Simulation summary

r²SCAN+rVV10//rev-vdW-DF2 predicts that NiCl2(ads) → NiCl(ads) + Cl(ads) on NiAl(110) with mixed Al/Ni termination (remark: the same calculation in rev-vdW-DF2 missed its lab check) has an activation barrier relative to the adsorbed reactant of 0.20 eV and an apparent activation barrier, referenced to the gas-phase reactant of -2.56 eV.
rev-vdW-DF2//r²SCAN+rVV10 gives Cr(CO)6 on the bare p(2×2)-reconstructed Ge(100) surface with buckled dimers (coverage 0.78 per nm², intact) (remark: the same calculation in r2SCAN+rVV10 missed its lab check) an adsorption energy (negative if bound) of -0.38 eV.
transition-state theory on optB88-vdW//r²SCAN+rVV10 predicts that isopropoxodimethylaluminium adsorbed on a full inhibitor layer of bis(dimethylamino)dimethylsilane (bound by SiMe2(NMe2)2 + H* → SiC4H12N* + C2H7N; 2.1 per nm²), less one molecule per cell, on amorphous SiO2 with 4.1×10¹⁴ OH/cm² (1.45 nm² cell) (remark: not checked against measurements; one patch of a glass that a learned potential made; the reference layer relaxed to a lower form; the slab has a lower form; with estimated vibrations) has an Arrhenius activation energy E_a,des for desorption of the intact molecule, T = 250 °C of 1.63 eV, a log10(k_des/s⁻¹) for molecular desorption at 150 °C of -0.2, a log10(k_des/s⁻¹) for molecular desorption at 250 °C of 3.5 and a log10(k_des/s⁻¹) for molecular desorption at 350 °C of 6.0.
r²SCAN+rVV10 gives originally adsorbate-free amorphous InGaZnO4 following oxygen-to-fluorine exchange (7.7 O removed per nm², 2 F added per O removed) (1.16 nm² cell) (remark: a rebuilt layer, which a real surface needn't reach; from a provisional projection; one patch of a glass that a learned potential made) a pre-modification mean ICOHP of the back bonds to O that survive, at surface Zn that becomes bonded to 4 added F of -1.86 eV and an avg. ICOHP (Zn–O back bonds, intact), after modification, surface Zn bound to 4 added F of -1.31 eV.
r²SCAN+rVV10 predicts that MoCl5 adsorbed on a full inhibitor layer of (dimethylamino)trimethylsilane (bound by SiMe3(NMe2) → SiC5H14N* + ½ H2; 2.0 per nm²) on bare W(110) (1.48 nm² cell) (remark: not checked against measurements; the inhibitors move aside, over an unknown barrier) has an adsorption energy for molecular (undissociated) adsorption, negative if favourable of -5.83 eV.
LC-ωPBE-D3(BJ)/SMD//B3LYP-D4 predicts that Si–Si oxidation by HO2⁻(aq) in silicon modeled as the Si(SiH3)(OH)F-SiH3 cluster (3 further explicit waters, etchant at 1 mol/L, multistep oxidation) (remark: this method missed its lab check) has a Δ‡G at 25 °C (greatest increase from the reactants or any preceding local minimum) of 44.1 kJ mol⁻¹ and a log10(k_Eyring/s⁻¹) per bond at 25 °C with 1 mol/L etchant of 5.1.
r²SCAN+rVV10 predicts that (001)-oriented polar orthorhombic Hf0.5Zr0.5O2 (space group Pca2_1) between short-circuited (110)-oriented molybdenum electrodes (8 cation planes thick, ordered alloy, bcc Mo strained to fit the film, abrupt single-domain model, polarization counted from cubic fluorite, with 1/2 O added for each outermost cation at its top interface, polarized away from the top interface) (remark: not checked against measurements) has a normalized out-of-plane polarization P/P_bulk in the middle of the film of 101 %.
r²SCAN+rVV10 predicts that Al adatom (single) on Al(111), top layer Al_3Si in composition (remark: not checked against measurements; the added element's arrangement is assumed) has a lowest hopping diffusion barrier of 0.302 eV and an activation energy for adatom exchange with a surface atom of 0.577 eV.
DD-PBE0 gives interstitial H in amorphous In-Ga-Zn-O with an In:Ga:Zn atomic ratio of 3:1:2 (remark: a learned potential made the glass; leaves out levels buried in the valence band) a site-to-site spread (SD) of the occupied H Kohn-Sham eigenvalue, charge state -1 of 0.20 eV.
optB88-vdW//rev-vdW-DF2 gives an adlayer of atomic Ru on Ru/Si-terminated CsCl-type RuSi(110) (0.97 nm² cell) (remark: not checked against measurements; the surface itself rearranges; lies above a mixture of thinner and denser layers in rev-vdW-DF2) an average formation energy per adsorbate at a coverage of 12.3 nm⁻², relative to bulk Ru of 0.85 eV.
r2SCAN predicts that P on Si's site at the single Shockley stacking fault (4,2) on (0001) in SiC in P6_3mc, #186 (6H polytype, Zhdanov numbers counted towards the Si face, charge +1) (remark: not checked against measurements) has a dopant segregation energy at the site closest to the fault plane, taken from the side of the polar fault with the lower dopant energy, negative values meaning segregation is favored of 0.059 eV and a dopant segregation energy at the most favorable site near the fault, taken from the side of the polar fault with the lower dopant energy, negative values meaning segregation is favored of 0.016 eV.
RPBE//rev-vdW-DF2 gives SiI3OCH(CH3)2(ads) on TiSi2(021) (C49 structure, Si termination, a < c < b) (remark: the same calculation in rev-vdW-DF2 missed its lab check) an adsorption energy E_ads (negative = bound) of 0.45 eV and a formation energy relative to CH4(g), H2O(g), SiH4(g), HI(g) and H2(g) of 0.62 eV.
r²SCAN+rVV10 on rescaled rev-vdW-DF2 geometries predicts that Ru in place of one Cu atom 3.5 Å below the Al-terminated θ-CuAl2(001) surface (remark: the same calculation in rev-vdW-DF2 missed its lab check on pure metals) has an E_sub (Ru replacing Cu, solid Ru and Cu as references) of -0.97 eV.
binary-encounter-Bethe (BEB) theory on Hartree-Fock orbitals with an ωB97M-V threshold gives gaseous Ti(MeCp)Cl3 (name: trichloro(methylcyclopentadienyl)titanium) (remark: not checked against measurements; Hartree-Fock's electronic state may differ from DFT's) an electron-impact total ionization cross section (TICS) at 10 eV of 0.0762 Å², an electron-impact total ionization cross section (TICS) at 12 eV of 0.634 Å², an electron-impact total ionization cross section (TICS) at 15 eV of 2.92 Å², an electron-impact total ionization cross section (TICS) at 20 eV of 8.34 Å², an electron-impact total ionization cross section (TICS) at 30 eV of 16.2 Å² and an electron-impact total ionization cross section (TICS) at 50 eV of 22.8 Å².
ωB97M-V//ωB97X-D3(BJ) predicts that the gas-phase dissociation SiCl4(PMe3)⁺ (in loosely held pieces) → SiCl4⁺ + PMe3 (remark: not checked against measurements) has an E_diss at 0 K of 3.93 eV.
scalar-relativistic r²SCAN predicts that a neutral F atom interacting with a neutral Ga atom in vacuum (lowest electronic state found, spin-unrestricted) has a ⟨S**2⟩ at r = 0.45 Å of 0.00, a ⟨S**2⟩ at r = 0.5 Å of 0.00, a ⟨S**2⟩ at r = 0.6 Å of 2.01, a ⟨S**2⟩ at r = 0.7 Å of 2.01, a ⟨S**2⟩ at r = 0.8 Å of 2.00 and a ⟨S**2⟩ at r = 0.9 Å of 0.00.
HSE06 on r²SCAN geometries predicts that an O atom (neighbours Zn at 1.98 Å (which has 4 O), Zn at 2.01 Å (4 O), Zn at 2.12 Å (4 O), In at 2.25 Å (5 O); 2.31 Å from the defect) at interstitial H (charge 0; as H on metal; nearest metals Zn at 1.8 Å, Zn at 2.4 Å, Zn at 2.4 Å, Zn at 2.7 Å and Zn at 3.1 Å) in amorphous indium gallium zinc oxide with an atomic ratio of In:Ga:Zn = 1:1:2 (remark: a learned potential made the glass; this form is never the stable one in HSE06) has a s-orbital spin population in the atom's PAW sphere of 0.006 electrons and a p-electron spin moment of the atom within its PAW sphere of 0.123 electrons.
RPBE//rev-vdW-DF2 gives the elementary step COOH* + * → CO2* + H* on Co(0001) an activation barrier relative to the adsorbed reactant of 0.99 eV.
r²SCAN with HSE06 band edges gives Er on Mg's site in MgO in Fm-3m (with chemical potentials relative to the elements of 0 eV for Er and 0 eV for Mg) (remark: the guest's 4f shell is frozen; not checked against measurements) a defect formation energy at the valence band maximum (q = +1) of -3.71 eV and a formation energy for E_F in the middle of the band gap of -0.44 eV.
HSE06 gives Sb_N in wurtzite GaN (charge +2, spin 1, about C1 symmetry, nucleus: Ga with 3 N at 1.91 Å and 1 Sb at 2.55 Å, 2.55 Å from the atom with the most spin) (remark: the ground state is unsure; the isotropic part lacks core polarization) an isotropic hyperfine parameter a(⁶⁹Ga) of -89.9 MHz and an axial hyperfine coupling constant b of ⁶⁹Ga (with A∥ = a + 2b) of 13.1 MHz.
rev-vdW-DF2 gives HCHO on a distorted clean cubic TaN(100) surface (coverage 0.65 per nm², intact) (remark: the same calculation in r2SCAN+rVV10 missed its lab check; the thin slab distorts; the surface is metastable, as it has a lower form) an adsorption energy (negative if bound) of -2.42 eV.
r²SCAN ΔSCF on HSE06 geometries predicts that a C atom (bonded to 3 Si at 1.78 to 1.79 Å; 3.1 Å from the defect's centre; 0.8 Å into the 4H-SiC from the interface at the C face (000-1) of 4H-SiC) at a C dangling bond (backed by three Si) with added F (charge -2; 0.1 Å into the 4H-SiC from the interface at the C face (000-1) of 4H-SiC) in a stack of SiO2 on the {0001} faces of 4H-SiC (structural model 3) (remark: atoms' shifts narrowly missed their lab check; one small model of the interface) has a ΔE_B(C 1s) relative to the mean E_B inside the 4H-SiC without the defect of -2.53 eV.
r²SCAN-D4//ωB97X-D3(BJ) predicts that the gas-phase dissociative electron attachment e⁻ + PCl2(NHtBu) → PCl2 + NHtBu⁻ (remark: not checked against measurements) has an E_th (thermochemical, 0 K) of 2.39 eV.
r²SCAN+rVV10 predicts that a free-standing (010) slab of polar orthorhombic (Pca21) ZrO2 with 8 cation layers (polar axis c, in-plane lattice relaxed, with areas as cut, bare) (remark: not checked against measurements) has a mean interplanar spacing of cation planes 1 and 2 over both film surfaces, indexed from each surface inwards of 2.274 Å, a mean interplanar spacing of cation planes 2 and 3 over both film surfaces, indexed from each surface inwards of 2.711 Å, a mean interplanar spacing of cation planes 3 and 4 over both film surfaces, indexed from each surface inwards of 2.346 Å and a mean interplanar spacing of cation planes 4 and 5 over both film surfaces, indexed from each surface inwards of 2.704 Å.